Calculated properties

According to GGA-PBEsol, the tetragonal P42/nmc phase of HfO₂ with sulfur on 1.56% of the anion sites (stress-free, Hf32O63S cell) (remark: the same calculation in r2SCAN+rVV10 missed its lab check; the tetragonal cell is distorted, and is tetragonal only on average; the cell is held, and may deform if free; functionals disagree widely) has a ⟨ε^S⟩, static relative permittivity of 25.6, a smallest eigenvalue of the static ε_r tensor at zero strain change of 17.0, a middle principal static relative permittivity at fixed strain of 28.2 and a largest eigenvalue of the static dielectric tensor at fixed strain of 31.6.
According to GGA-PBEsol, a (001) BaTiO₃/BaSnO₃ perovskite SL (3 and 1 cation planes in turn, stress-free, space group Amm2, pseudocubic axes a ≤ b, single domain at 0 K and fixed strain) (remark: the same calculation in r2SCAN+rVV10 missed its lab check; the cell is polar, so this may be a frozen ferroelectric's response) has a ⟨ε_s⟩ of 37.4, a static permittivity ε_⊥ perpendicular to the layers of 53.7, a static dielectric constant ε_0 in the a direction of 29.3, a static dielectric constant along b of 29.3 and a static relative permittivity along the c axis of 53.7.
According to r²SCAN, tetragonal (P42/nmc) HfO2 with Mg on 6.25% of the cation sites and Nb on 12.5% of the cation sites (stress-free, one quasi-random Hf26Nb4Mg2O64 cell) (remark: the same calculation in r2SCAN+rVV10 missed its lab check; the tetragonal cell is distorted, and is tetragonal only on average; the cell is held, and may deform if free) has a ⟨ε^S⟩, static relative permittivity of 44.4, a smallest eigenvalue of the static ε_r tensor at zero strain change of 18.5, a middle principal static relative permittivity at fixed strain of 52.6 and a largest eigenvalue of the static dielectric tensor at fixed strain of 62.1.
According to r²SCAN+rVV10 with PBEsol's Born charges and ε∞, Er-doped anatase TiO₂ with 1 Er on the Ti sublattice and 1 H at interstitial sites per 16 f.u. (lowest arrangement found, stress-free, space group Pm, the ideal anatase cell's axes a ≤ b, single domain at 0 K and fixed strain) (remark: this method missed its lab check) has a ⟨ε_s⟩ of 45.4, a static dielectric constant ε_0 in the a direction of 54.4, a static dielectric constant along b of 55.2 and a static relative permittivity along the c axis of 26.7.
At the DFT-LDA level, an anatase TiO₂ supercell of 16 formula units with 3 V and 1 Li substituting for Ti (lowest arrangement found, stress-free, space group P1, the ideal anatase cell's axes a ≤ b, single domain at 0 K and fixed strain) (remark: the same calculation in r2SCAN+rVV10 missed its lab check; the cell is polar, so this may be a frozen ferroelectric's response) shows a ⟨ε_s⟩ of 52.1, a static dielectric constant ε_0 in the a direction of 70.8, a static dielectric constant along b of 58.4 and a static relative permittivity along the c axis of 26.9.
According to HSE, t-phase ZrO₂ (P42/nmc) with 12.5% Eu (cation-site basis) and 3.12% compensating O vacancies (O-site basis) (stress-free, one quasi-random Zr28Eu4O62 cell) (remark: the same calculation in r2SCAN+rVV10 missed its lab check; the tetragonal cell is distorted, and is tetragonal only on average; the cell is held, and may deform if free) has a ⟨ε^S⟩, static relative permittivity of 36.5, a smallest eigenvalue of the static ε_r tensor at zero strain change of 30.7, a middle principal static relative permittivity at fixed strain of 33.2 and a largest eigenvalue of the static dielectric tensor at fixed strain of 45.6.
According to r²SCAN+rVV10 with PBEsol's Born charges and ε∞, Ruddlesden-Popper Sr₅Ti₄O₁₃ with 1 Sr replaced by La and 1 Ti replaced by Al per 2 formula units (lowest arrangement found, stress-free, space group C2, the ideal Ruddlesden-Popper cell's axes a ≤ b, single domain at 0 K and fixed strain) (remark: this method missed its lab check; functionals disagree on whether it's polar; the cell is polar, so this may be a frozen ferroelectric's response) has a ⟨ε_s⟩ of 124, a static dielectric constant ε_0 in the a direction of 221, a static dielectric constant along b of 117 and a static relative permittivity along the c axis of 34.7.
At the DFT-LDA level, Pca2_1 Hf₀.₅Zr₀.₅O₂:(Gd,Si) with 12.5% Gd and 6.25% Si on the cation sublattice and 3.12% charge-compensating V_O on the O sublattice (stress-free, one quasi-random Hf13Zr13Gd4Si2O62 cell) (remark: a more distorted form of the stress-free polar phase is lower) shows a ⟨ε^S⟩, static relative permittivity of 27.0, a static dielectric tensor component ε_11 at fixed strain, with 1 along the long axis a of 20.7, an ε_22(0), electronic plus ionic, at fixed strain of 25.8 and a polar-axis (c) static dielectric constant, strain-clamped of 34.6.
At the r²SCAN level, monoclinic P21/c ZrO₂ co-doped with Zn (6.25%) and Mo (6.25%) on the cation sublattice (stress-free, one quasi-random Zr28Zn2Mo2O64 cell) shows a ⟨ε^S⟩, static relative permittivity of 22.4, a smallest eigenvalue of the static ε_r tensor at zero strain change of 18.0, a middle principal static relative permittivity at fixed strain of 24.0 and a largest eigenvalue of the static dielectric tensor at fixed strain of 25.3.
At the GGA-PBEsol level, tetragonal (P42/nmc) HfO2 with Sc on 9.38% of the cation sites and V on 9.38% of the cation sites (stress-free, one quasi-random Hf26Sc3V3O64 cell) (remark: the same calculation in r2SCAN+rVV10 missed its lab check; the tetragonal cell is distorted, and is tetragonal only on average; the cell is held, and may deform if free; linear only in small fields) shows a ⟨ε^S⟩, static relative permittivity of 44.9, a smallest eigenvalue of the static ε_r tensor at zero strain change of 21.7, a middle principal static relative permittivity at fixed strain of 47.1 and a largest eigenvalue of the static dielectric tensor at fixed strain of 66.0.
According to r²SCAN, tetragonal (P42/nmc) Hf₀.₅Zr₀.₅O₂ co-doped with 12.5 at.% Al and 6.25 at.% Mo (cation basis) (stress-free, one quasi-random Hf13Zr13Al4Mo2O64 cell) (remark: the same calculation in r2SCAN+rVV10 missed its lab check; the tetragonal cell is distorted, and is tetragonal only on average) has a ⟨ε^S⟩, static relative permittivity of 29.9, a smallest eigenvalue of the static ε_r tensor at zero strain change of 18.5, a middle principal static relative permittivity at fixed strain of 31.7 and a largest eigenvalue of the static dielectric tensor at fixed strain of 39.7.
According to DFT-LDA, tetragonal (P42/nmc) Hf₀.₅Zr₀.₅O₂ co-doped with 3.12 at.% Ca and 3.12 at.% W (cation basis) (stress-free, one quasi-random Hf15Zr15CaWO64 cell) (remark: the same calculation in r2SCAN+rVV10 missed its lab check; linear only in small fields) has a ⟨ε^S⟩, static relative permittivity of 46.4, a smallest eigenvalue of the static ε_r tensor at zero strain change of 21.8, a middle principal static relative permittivity at fixed strain of 51.8 and a largest eigenvalue of the static dielectric tensor at fixed strain of 65.5.
At the r²SCAN+rVV10 level, tetragonal (P42/nmc) Hf₀.₅Zr₀.₅O₂ co-doped with 6.25 at.% Ga and 6.25 at.% P (cation basis) (stress-free, one quasi-random Hf14Zr14Ga2P2O64 cell) (remark: this method missed its lab check; the tetragonal cell is distorted, and is tetragonal only on average) shows a ⟨ε^S⟩, static relative permittivity of 29.1, a smallest eigenvalue of the static ε_r tensor at zero strain change of 19.8, a middle principal static relative permittivity at fixed strain of 30.7 and a largest eigenvalue of the static dielectric tensor at fixed strain of 36.7.
At the HSE level, gadolinium and titanium co-doped monoclinic Hf₀.₅Zr₀.₅O₂ (P21/c) on 6.25% and 3.12% of cation sites respectively, with 1.56% of O sites vacant for charge compensation (stress-free, one quasi-random Zr15Hf14Gd2TiO63 cell) shows a ⟨ε^S⟩, static relative permittivity of 18.5, a smallest eigenvalue of the static ε_r tensor at zero strain change of 16.1, a middle principal static relative permittivity at fixed strain of 18.9 and a largest eigenvalue of the static dielectric tensor at fixed strain of 20.4.
At the DFT-LDA level, thulium-doped HfO₂, monoclinic P21/c polymorph, 6.25% cation-site substitution, 1.56% of O sites vacant as compensation (stress-free, one quasi-random Hf30Tm2O63 cell) shows a ⟨ε^S⟩, static relative permittivity of 17.2, a smallest eigenvalue of the static ε_r tensor at zero strain change of 14.2, a middle principal static relative permittivity at fixed strain of 17.9 and a largest eigenvalue of the static dielectric tensor at fixed strain of 19.4.
At the GGA-PBEsol level, tetragonal (P42/nmc) HfO2 with La on 6.25% of the cation sites and W on 3.12% of the cation sites (stress-free, one quasi-random Hf29La2WO64 cell) (remark: the same calculation in r2SCAN+rVV10 missed its lab check; the tetragonal cell is distorted, and is tetragonal only on average) shows a ⟨ε^S⟩, static relative permittivity of 45.0, a smallest eigenvalue of the static ε_r tensor at zero strain change of 23.8, a middle principal static relative permittivity at fixed strain of 45.2 and a largest eigenvalue of the static dielectric tensor at fixed strain of 66.0.
At the HSE level, polar o-Hf₀.₅Zr₀.₅O₂ co-doped with cation-site Ga (3.12%) and anion-site F (1.56%) (stress-free, one quasi-random Zr16Hf15GaO63F cell) shows a ⟨ε^S⟩, static relative permittivity of 22.7, a static dielectric tensor component ε_11 at fixed strain, with 1 along the long axis a of 19.7, an ε_22(0), electronic plus ionic, at fixed strain of 24.4 and a polar-axis (c) static dielectric constant, strain-clamped of 24.1.
At the HSE level, N,H-codoped polar orthorhombic HfO₂ (Pca2_1) with N on 3.12% and H on 3.12% of the anion sites (stress-free, Hf32O60N2H2 cell) shows a ⟨ε^S⟩, static relative permittivity of 20.5, a static dielectric tensor component ε_11 at fixed strain, with 1 along the long axis a of 18.4, an ε_22(0), electronic plus ionic, at fixed strain of 21.4 and a polar-axis (c) static dielectric constant, strain-clamped of 21.7.
According to GGA-PBEsol, polar orthorhombic (Pca21) ZrO2 with Ho on 12.5% of the cation sites and compensating vacancies on 3.12% of the O sites (stress-free, one quasi-random Zr28Ho4O62 cell) (remark: a more distorted form of the stress-free polar phase is lower) has a ⟨ε^S⟩, static relative permittivity of 26.5, a static dielectric tensor component ε_11 at fixed strain, with 1 along the long axis a of 21.8, an ε_22(0), electronic plus ionic, at fixed strain of 27.0 and a polar-axis (c) static dielectric constant, strain-clamped of 30.9.
According to HSE, tetragonal (P42/nmc) HfO₂ co-doped with 6.25 at.% Y and 3.12 at.% W (cation basis) (stress-free, one quasi-random Hf29Y2WO64 cell) (remark: the same calculation in r2SCAN+rVV10 missed its lab check; the tetragonal cell is distorted, and is tetragonal only on average; functionals disagree widely) has a ⟨ε^S⟩, static relative permittivity of 45.0, a smallest eigenvalue of the static ε_r tensor at zero strain change of 20.2, a middle principal static relative permittivity at fixed strain of 46.4 and a largest eigenvalue of the static dielectric tensor at fixed strain of 68.5.
According to GGA-PBEsol, perovskite SrZrO3 with 1 Sc for Zr and 1 Ta for Zr in 8 formula units (lowest arrangement found, stress-free, space group P-1, pseudocubic axes a ≤ b ≤ c, single domain at 0 K and fixed strain) (remark: the same calculation in r2SCAN+rVV10 missed its lab check; its force constants are noisier than usual) has a ⟨ε_s⟩ of 38.8, a static dielectric constant ε_0 in the a direction of 38.5, a static dielectric constant along b of 38.8 and a static relative permittivity along the c axis of 39.2.
According to DFT-LDA, Y- and V-codoped o-HfO₂ (Pca2₁), Y at 6.25% and V at 6.25% of the cation sublattice (stress-free, one quasi-random Hf28Y2V2O64 cell) has a ⟨ε^S⟩, static relative permittivity of 26.9, a static dielectric tensor component ε_11 at fixed strain, with 1 along the long axis a of 26.8, an ε_22(0), electronic plus ionic, at fixed strain of 27.1 and a polar-axis (c) static dielectric constant, strain-clamped of 26.8.
At the GGA-PBEsol level, a (001) superlattice of anatase TiO2 and SnO2 (2 and 1 cation planes in turn, stress-free, space group I41/amd, the ideal anatase cell's axes a ≤ b, single domain at 0 K and fixed strain) (remark: the same calculation in r2SCAN+rVV10 missed its lab check) shows a ⟨ε_s⟩ of 51.4, a static permittivity ε_⊥ perpendicular to the layers of 16.7, a static dielectric constant ε_0 in the a direction of 68.7, a static dielectric constant along b of 68.7 and a static relative permittivity along the c axis of 16.7.
At the DFT-LDA level, monoclinic P21/c ZrO₂ co-doped with Ge (3.12%) and Ce (3.12%) on the cation sublattice (stress-free, one quasi-random Zr30GeCeO64 cell) shows a ⟨ε^S⟩, static relative permittivity of 19.9, a smallest eigenvalue of the static ε_r tensor at zero strain change of 16.5, a middle principal static relative permittivity at fixed strain of 20.4 and a largest eigenvalue of the static dielectric tensor at fixed strain of 22.6.